Simulation summary

We ran r2SCAN ΔSCF on HSE06 geometries on an N atom (bonded to 4 Ga at 1.92 to 1.96 Å; 1.6 Å into the GaN from the interface at the Ga face (0001) of GaN) in a stack of HfO2 on (0001)-oriented GaN (remark: atoms' shifts narrowly missed their lab check; one small model of the interface) and found that its core-level N 1s binding-energy shift (relative to the mean line inside the GaN) is 0.09 eV.
We ran rev-vdW-DF2//r2SCAN+rVV10 on a reorganized amorphous SiO2 surface with fluorine after HF adsorption to a coverage of 1.4 nm⁻² (1.45 nm² surface cell) (remark: a rebuilt layer, which a real surface needn't reach; one patch of a glass that a learned potential made) and found that its shift of the vacuum level from the unmodified surface (against the potential deep in the slab) is -0.06 eV.
We ran transition-state theory on rev-vdW-DF2//r2SCAN+rVV10 on the reaction O-H* + Ru(EtCp)2 → O-Ru(EtCp)* + EtCpH (Ru(EtCp)2 = bis(ethylcyclopentadienyl)ruthenium) at a full inhibitor layer of butanethiol (bound by BuSH + OH* → C4H9S* + H2O; 3.0 per nm²), less one molecule per cell, on monoclinic ZrO2(-111), hydroxylated (4.5 bridging OH per nm²) (supercell area 1.33 nm², p_gas = 10 Pa) (remark: not checked against measurements; from a constrained structure, not a true saddle; with estimated vibrations) and found that its Arrhenius activation energy of the reaction from the adsorbed state (250 °C) is 2.47 eV, its log10 of the rate constant of the reaction from the adsorbed state in s⁻¹ (250 °C) is -11.4 and its log10 of the reaction probability per collision (250 °C) is -21.4.
When F_O in amorphous In-Ga-Zn-O (In:Ga:Zn = 2:1:3) (O site originally coordinated by Ga (1.87 Å) and three Zn (1.97, 2.02 and 2.20 Å)) is calculated with HISS (remark: a learned potential made the glass; not checked against measurements; one site in one model), the reaction energy of filling the O vacancy (negative if favourable) (from ½F2, charge 0 when empty and +1 when filled, Fermi level at the conduction band minimum) is -5.20 eV and the reaction energy of filling the O vacancy (negative if favourable) (from ½F2, charge +2 when empty and +1 when filled, Fermi level at the conduction band minimum) is -4.78 eV.